the first transition state in the aqueous cleavage of the Ta-O bond of TaO(OH)2-OTaO(OH)2 (a cluster model of Ta2O5) by HF, 3 further explicit waters, etchant at 1 mol/L, a path on which the metal first binds the new group; at this point: Ta-F forms by B3LYP-D4/C-PCM => internuclear distance of the scissile Ta–O bond to the leaving group 1.875 Å, magnitude of the unstable-mode frequency 120 1/cm, interatomic distance r(Ta-F) for the developing bond 2.852 Å, angle of the bond being formed to the leaving-group bond 73 °
cyclo-CCCHCHCHCH adsorbed on Rh(211) by optB88-vdW//rev-vdW-DF2 (remark: the same calculation in rev-vdW-DF2 missed its lab check) => formation energy ΔE_f with respect to gaseous CH4 and H2 5.44 eV
SiI3OH(ads) → SiI2OH(ads) + I(ads) on hexagonal MoSi2(10-11) (Si termination) by harmonic transition-state theory on RPBE//rev-vdW-DF2 (remark: the surface itself rearranges) => log10 of the reverse rate constant in s⁻¹ at 300 °C, per site at unit coverages -2.8
fluorinated (-111) surface of monoclinic HfO2 with 18.3 F atoms per nm², F atom (bonded to 2 Hf of the surface) of reacted F2 (split into 2 × F (on Hf)), θ = 0.76 nm⁻² by r2SCAN on r2SCAN+rVV10 geometries (remark: the surface is metastable, as it has a lower form; other products may be lower) => Q_Bader of F (ground state) -0.72 e, QTAIM charge of F in the presence of the core hole, including the hole's charge 0.00 e, extra electrons in the adsorbate's Bader volumes with the core hole relative to the ground state (overestimate of charge transfer) 0.30